Crystal & System & Functional & Remark & Arrhenius activation energy of the reaction from the adsorbed state (250 °C) [eV] & Log10 of the prefactor of the reaction from the adsorbed state in s⁻¹ (250 °C) & Log10 of the rate constant of the reaction from the adsorbed state in s⁻¹ (250 °C) & Log10 of the reverse rate constant in s⁻¹ (250 °C) & Log10 of the reaction probability per collision (250 °C) \\
\hline
amorphous SiO$_{2}$ with 4.1 OH/nm² & reaction [C4H12NSi]* + Ru(chd)(CO)3 → [C4H12NSi]Ru(chd)(CO)2* + CO (Ru(chd)(CO)3 = tricarbonyl(1,3-cyclohexadiene)ruthenium) at a full inhibitor layer of bis(dimethylamino)dimethylsilane (bound by SiMe2(NMe2)2 + H* → SiC4H12N* + C2H7N; 2.1 per nm²), 1.45 nm² slab cell, gas phase at 10 Pa & transition-state theory on r2SCAN+rVV10 & not checked against measurements; an unconfirmed saddle; one patch of a glass that a learned potential made; the slab has a lower form; with estimated vibrations & 1.94 & 13.9 & -4.7 & 7.9 & -16.8 \\